Computed values

We ran r2SCAN+rVV10 on the (100) face of monoclinic PtSiS3 (space group C2/m, no. 12) and found that its surface formation energy is 0.2 J m-2.
When the (100) face of orthorhombic ordered LiCd0.5Zn0.5Ga3As4 (space group Pmm2, no. 25) is calculated with r2SCAN+rVV10, the surface formation energy is 0.8 J m-2.
We ran r2SCAN on the (001) face of tetragonal Cu2AuVSe4 (space group P-42m, no. 111) and found that its surface formation energy is 0.4 J m-2.
We ran r2SCAN on the (210) surface of PtSnO4 (space group P-421m) (remark: may be polar) and found that its surface formation energy is 1.8 J m-2.
We ran r2SCAN on the (131) face of orthorhombic LaOs2B2 (space group Fddd, no. 70) and found that its surface formation energy is 2.0 J m-2.
When the (101) face of tetragonal Sr2NbO4 (space group I4/mmm, no. 139) is calculated with PBEsol, the surface formation energy is 0.9 J m-2.
When the (001) face of tetragonal ScZrPd6 (space group P4/mmm, no. 123) is calculated with r2SCAN, the surface formation energy is 1.8 J m-2.
When the (20-1) face of monoclinic ZnCo2O4 (space group P2/m, no. 10) (spin-unpolarized) is calculated with r2SCAN, the surface formation energy is 1.7 J m-2.
When the (010) surface of Sc5Si2S3 (space group C2/m) is calculated with r2SCAN, the surface formation energy is 0.8 J m-2.
We ran r2SCAN on the (110) face of orthorhombic Be3AlAsTe3 (space group Pmn21, no. 31) and found that its surface formation energy is 0.3 J m-2.
We ran r2SCAN+U on the (10-10) face of trigonal NaCr(SeO3)2 (space group P3, no. 143) and found that its surface formation energy is 0.7 J m-2.
When the (0001) surface of Te3Se3 (space group R-3) is calculated with r2SCAN+rVV10, the surface formation energy is 0.2 J m-2.
When the (102) face of orthorhombic ZrMoN2 (space group Pnma, no. 62) is calculated with r2SCAN, the surface formation energy is 2.1 J m-2.
When the (101) face of monoclinic ordered Na2In0.5Ga1.5BiSb7 (space group Pm, no. 6) is calculated with r2SCAN+rVV10 (remark: may be polar), the surface formation energy is 0.5 J m-2.
We ran r2SCAN on the (100) face of tetragonal BeNb2SiO8 (space group I-4m2, no. 119) and found that its surface formation energy is 1.0 J m-2.
When the (111) face of cubic MnAl3N4 (space group P-43m, no. 215) is calculated with r2SCAN, the surface formation energy is 2.0 J m-2.